First-principles data

crystal & symmetry & theory & remark & result \\
\hline
Al₆Ge₅ & R-3c, #167 & HSE06 hybrid DFT & - & HSE06 lattice thermal conductivity in the a direction at room temperature from the phonon BTE 6.07 W/mK; lattice thermal conductivity κ_b at room temperature from HSE06 BTE calculations 6.07 W/mK; lattice thermal conductivity along the c axis at room temperature (BTE, HSE06) 7.03 W/mK; phonon MFP at 50% of cumulative κ_L at room temperature from the HSE06 Boltzmann transport equation 197.4 nm; directionally averaged lattice thermal conductivity κ_L of the isotopically pure crystal at room temperature from the HSE06 phonon BTE 6.48 W/mK; fractional four-phonon scattering rate Γ_4/Γ_tot of heat-carrying phonons at room temperature from the HSE06 Boltzmann transport equation (BTE) 8.7 % \\
Bi₂CaSe₄ & R-3m, #166 & phonons at Γ and the response to a field (r2SCAN+rVV10) & - & static dielectric constant used in AMSET 33.3; effective polar optical phonon energy 21 meV \\
LiNbO3-type ZnSnO3 & R3c & HSE06 hybrid DFT & - & phonon thermal conductivity in the direction of highest conductivity at room temperature from HSE06 Boltzmann transport calculations 8.51 W/mK; HSE06 gain in phonon thermal conductivity at room temperature on removing isotope scattering 1.22 % \\
Cs₂Cu₂Te₄Ti & C222, #21 & r2SCAN+rVV10 & - & phononic thermal conductivity κ_ph parallel to the crystallographic a axis at room temperature from the BTE at the r2SCAN level 1.56 W/mK; κ_lat,b (300 K, BTE, r2SCAN) 1.07 W/mK; c-axis lattice thermal conductivity at room temperature from the Boltzmann transport equation with r2SCAN 1.44 W/mK; Λ_50 at room temperature (phonon BTE, r2SCAN) 20.4 nm; average lattice thermal conductivity κ_L at room temperature without isotope scattering (Boltzmann transport equation, r2SCAN) 1.37 W/mK; proportion of heat-carrying phonon scattering due to four-phonon interactions in an r2SCAN BTE calculation at room temperature 12.9 % \\
HgHo₂Pb₃ & Cmmm, #65 & r2SCAN meta-GGA & - & theoretical density 11.94 g/cm3; energy relative to competing phases -8 meV/atom; density of states at the Fermi level 0.46 per eV per atom \\
As₂FeO₆ & P-31m, #162 & r2SCAN meta-GGA & - & shear modulus of elasticity 70 GPa; tensile modulus 183 GPa \\
AsErSe & Pnma, #62 & Boltzmann equation in r2SCAN+rVV10 & without scattering by electrons; metallic, and in good metals electrons carry most of the heat; the lattice part leaves out scattering by electrons, so may be too high & ratio of largest to smallest principal lattice thermal conductivity at room temperature from the phonon Boltzmann equation at the r²SCAN level 3.09; worst-direction phonon thermal conductivity k_ph at room temperature (Boltzmann transport, r2SCAN) 2.81 W/mK; mean phonon thermal conductivity κ_ph at room temperature calculated using r2SCAN with van der Waals corrections 6.4 W/mK \\
MgNaO₄V & Cmcm, #63 & r2SCAN+U, of the electrons alone, at long wavelengths & - & birefringence magnitude 0.045; refractive index n 1.797 \\